crystal & space group & system & theory & remark & result & measured \\
\hline
2H-WSe2 & - & - & vdW-DF-C09 & - & CBM effective mass 0.48 m_e & - \\
HfZrNb2O8 & Pmm2 & +0.75% biaxial strain in the (001) plane & MACE-MPA-0 (machine-learned potential) & - & volume per atom 11.4 Å³ per atom & - \\
CaC2-type BaO2 & - & - & HSE06 & - & calculated E_g 3.75 eV & - \\
InGa2Al3P6 & Pm & - & PBE & - & calculated minimum direct energy gap 1.560 eV & - \\
Bi4OSe5 & - & two-dimensional (2D) nanosheet & PBEsol & doubtful & electron affinity χ 4.82 eV & - \\
PtAgCuAl & Pmmm & +1.6% axial strain along [010] at fixed cross-section & r²SCAN & - & D(E) averaged from about 0.2 eV below to about 0.2 eV above E_F 0.340 states/eV per atom; Fermi velocity averaged over the Fermi surface 7.824 10⁵ m/s; total energy per atom referenced to zero strain 2.406 meV per atom; uniaxial normal stress (compression negative) 3.640 GPa & - \\
tetragonal LaOBiS2 & - & - & PBE & - & reciprocal of the direction-averaged inverse hole effective mass 1.547 m_e & - \\
Sn2HgSeTe2 & P3m1 & - & PBE & without LO-TO splitting & ω_max(Γ) 119 1/cm & - \\
Bi2FeAlO6 & P4/mmm & 6 GPa & PBE & - & lattice parameter along the a axis 3.769 angstrom; c 7.624 angstrom; theoretical density 9.150 g/cm3; nearest-neighbor distance averaged over all atoms 2.038 angstrom; shortest Al nearest-neighbour distance 1.875 angstrom; d_max from Al to its first coordination shell 1.884 angstrom & - \\
ThPt3 & Pm-3m & - & LDA & - & lowest zone-centre optic mode frequency (negative when imaginary) 98.49 1/cm & - \\
15R-SiC & - & - & HSE06 & - & calculated minimum direct energy gap 4.275 eV & SiC (cubic, F-43m): smallest direct gap = 6.0 eV (300 K) \\
BiVSe4 & Cm & - & SCAN & - & volume per atom 25.3 Å³ per atom & - \\